DFT results

With PBEsol, we obtain for a neutral W-on-Ta antisite in TaW4Mo [P-3m1] (36-atom cell) a density of states within about 0.4 eV of the Fermi level of 0.446 states/eV per atom.